First-principles data

compound	system	functional	remark	result
clean Co(0001)	HfCl4 adsorbed on a full inhibitor layer of butanethiol (bound by BuSH → C4H9S* + ½ H2; 6.1 per nm²), surface cell area 1.47 nm²	optB88-vdW//r2SCAN+rVV10	not checked against measurements	adsorption energy for molecular (undissociated) adsorption, negative if favorable -0.40 eV
β-Si3N4(0001) surface with 6.0 NH2 and 6.0 NH groups per nm²	etch step (*N)2SiF2 + FNO(g) → (*N)SiF3 + *N(NO) (FNO breaking the Si-N back bond; once the site has reacted with 1 HF; the site also has a dative bond to *NH2), 1.50 nm² supercell	RPBE//r2SCAN+rVV10	r2SCAN+rVV10 missed its lab check on barriers; a lower path may exist	intrinsic activation energy (relative to the adsorbed reactant) 1.31 eV; transition-state energy relative to the separated reactants 1.28 eV; transition-state energy relative to the final state, ETS − EFS 0.55 eV; overall energy barrier (largest energy rise from any state to any later state) 1.31 eV
tetragonal Al3Zr	cell and coordinates from the r²SCAN meta-GGA	r2SCAN + Boltzmann transport with a constant mean free path	this method missed its lab check; a component's sign depends on the scattering that is assumed	ordinary low-field Hall coefficient RH for B ∥ a at 295 K (negative for electrons) -2.10 ×10⁻¹⁰ m³/C; initial slope dρ_H/dB of the ordinary Hall resistivity at 295 K for B ∥ c (negative if electron-like) 1.19 ×10⁻¹⁰ m³/C; orientation-averaged normal Hall coefficient at 295 K (low field, negative for n-type conduction) -1.00 ×10⁻¹⁰ m³/C
anatase TiO2	Fe substituting for Ti, charge 0, spin 2, about D2d symmetry, nucleus: Fe with 6 O at 1.83 to 1.98 Å, part of the defect and with the most spin	DD-PBE0 on HSE06 geometries	transition-metal guests' couplings missed their lab check; the orbital term is left out, and may be large	isotropic component of the ⁵⁷Fe A tensor -18.6 MHz; anisotropic ⁵⁷Fe hyperfine coupling constant b (A∥ = a + 2b) -4.01 MHz
amorphous hydrogenated silicon with 10 at.% hydrogen content (simulated as H12Si108)	one CH4 molecule, at the top of the barrier in one periodic cell's bottleneck, closest contact 2.10 Å between H of the gas and Si of the glass, opening centred 1 Å from the nearest atom of the undisturbed structure	r2SCAN+rVV10	a learned potential made the glass; bonds of the glass change; what the saddle joins is unconfirmed; the barrier is only a lower bound for its path; one of the path's saddles is unconfirmed, so the barrier may be too low; a lower path may be missing	harmonic vibrational frequency of the guest's 7th highest mode with the glass atoms frozen 1270 cm-1; harmonic vibrational frequency of the guest's 8th highest mode with the glass atoms frozen 1250 cm-1; harmonic vibrational frequency of the guest's 9th highest mode with the glass atoms frozen 780 cm-1; harmonic vibrational frequency of the guest's 10th highest mode with the glass atoms frozen 550 cm-1; harmonic vibrational frequency of the guest's 11th highest mode with the glass atoms frozen 440 cm-1; harmonic vibrational frequency of the guest's 12th highest mode with the glass atoms frozen 430 cm-1
reaction Ru(tmm)(CO)* → Ru(tmm)* + CO* on Ru(10-15)	tmm: trimethylenemethane	r2SCAN+rVV10//rev-vdW-DF2	the same calculation in rev-vdW-DF2 missed its lab check	forward activation barrier from the adsorbed reactant 0.25 eV
gas-phase dissociation SiCl2(NHtBu) → SiCl(NHtBu) + Cl	-	ωB97M-V//ωB97X-D3(BJ)	not checked against measurements	bond dissociation energy at 0 K 2.58 eV
OH-terminated disordered RuO2 layer on Ru(0001) at 3.8 OH/nm², modelling native ruthenium oxide	reaction [C2H3O2]* + HfCl4 → Cl* + [C2H3O2]HfCl3* at a full inhibitor layer of acetic acid (bound by AcOH + OH* → C2H3O2* + H2O; 3.8 per nm²), 1.57 nm² surface unit cell, gas-phase pressure of 10 Pa	transition-state theory on r2SCAN+rVV10	not checked against measurements; from a constrained structure, not a true saddle; one patch of a glass that a learned potential made; other bonds change too; the product can fall back, so it assumes a further step that takes 1 s; with estimated vibrations	lg(r_net / s⁻¹) per site, competing pathways excluded, T = 150 °C -20.3; lg(r_net / s⁻¹) per site, competing pathways excluded, T = 250 °C -16.4; lg(r_net / s⁻¹) per site, competing pathways excluded, T = 350 °C -13.8